K1 N1 O2 in No. 8 | r2SCAN | C44 7.9 GPa | C55 11.2 GPa | C66 2.8 GPa | C15 8.6 GPa | C25 -5.5 GPa | C35 0.7 GPa
Cd2 S1 Te1 in No. 156 | r2SCAN+rVV10 and r2SCAN | C11 69.7 GPa | C12 41.8 GPa | C13 36.2 GPa | C33 82.2 GPa | C44 11.1 GPa | C14 -2.0 GPa
CoMnO4 in Pmc21 | r2SCAN+U+rVV10 and HSE06 | C44 11.9 GPa | C55 13.3 GPa | C66 118 GPa
CaMn4O6 in P21 | r2SCAN+U and HSE06 | C44 64.6 GPa | C55 60.7 GPa | C66 52.9 GPa | C15 -25.1 GPa | C25 -15.6 GPa | C35 -24.7 GPa
Cu2 K1 Nb1 S4 in No. 40 | r2SCAN | C44 5.9 GPa | C55 8.0 GPa | C66 7.4 GPa
La4 O4 S2 Se1 in No. 38 | r2SCAN | C11 143 GPa | C12 49.9 GPa | C13 50.5 GPa | C22 176 GPa | C23 61.7 GPa | C33 121 GPa
Mg2InSbO6 in R3 | r2SCAN | C11 296 GPa | C12 121 GPa | C13 100 GPa | C33 271 GPa | C44 86.6 GPa | C14 6.9 GPa
Ga2 S3 in No. 109 | r2SCAN+rVV10 and r2SCAN | C11 87.6 GPa | C12 14.9 GPa | C13 13.7 GPa | C33 58.5 GPa | C44 24.7 GPa | C66 8.7 GPa